monoclinic In3Ga3N4Sb2 (Cm); PET-MAD-S 1.6+D3(BJ) (machine-learned potential); formation energy per atom: -0.1 eV atom⁻¹
rhombohedral Au2CuSn3 (R-3c); PET-MAD-S 1.6 (machine-learned potential); atomic volume: 22 Å³ per atom
orthorhombic AgCuSn2 (Pnnm); SCAN (remark: doubtful: it includes the strain energy of another functional's geometry); formation energy per atom: 0.1 eV atom⁻¹
CsLuC2O6 (C2/c); PBEsol; formation energy per atom: -2.2 eV atom⁻¹
MoTe2, isolated sheet, in-plane uniaxial ε = -0.75%, ⊥ shortest lattice translation; PET-OMAD-S (machine-learned potential); strain energy per atom: 0.566 meV/atom; uniaxial stress (tension positive): -0.676 N/m
rhombohedral Pb2BiTaO6 (R-3); PBE; Hill shear modulus: 42.21 GPa; modulus of elasticity (Hill average): 111.5 GPa; C11: 168.0 GPa; C12: 94.31 GPa; C13: 68.90 GPa
monoclinic HfCl4 (P2/c), +1% uniaxial deformation along [001], cell otherwise fixed; PBE+D3(BJ); strain energy per atom: -0.158 meV/atom; uniaxial stress (+ tensile, − compressive): 0.393 GPa
In5NP2As2 (R3m); LDA (remark: doubtful: it includes the strain energy of another functional's geometry); formation energy per atom: -0.1 eV atom⁻¹